crystal, case, functional, remark, Bader charge of the reacting Ti atom at the transition state [e], Bader charge of the reacting Mo atom at the transition state [e], Bader charge of the reacting Cl atom at the transition state [e]
clean (100) surface of TiN, "reaction MoO2Cl* → MoO2* + Cl* (further dissociation; following MoO2Cl2 → MoO2Cl* + Cl*; the grafted Mo is bonded to one N and one Ti of the surface), lateral cell area of 1.16 nm²", r2SCAN+rVV10, other bonds change too, 1.83, 1.48, -0.69